Computed values

Task: estimate the GGA-PBEsol result for AuBiSe$_2$ [R$\bar{3}$m].
Answer: heat of formation -0.13 eV per atom

Q: What does GGA-PBE give for BaFeCu$_9$As$_4$ [C2/m]?
A: The heat of formation is -0.13 eV per atom.

Task: estimate the PET-OMat-S (machine-learned potential) result for Zn2SSe [R3m].
Answer: heat of formation -0.75 eV per atom

Q: What does vdW-DF-cx give for Sc$_2$H$_3$Br$_3$ [R32]?
A: The heat of formation is -1.35 eV per atom.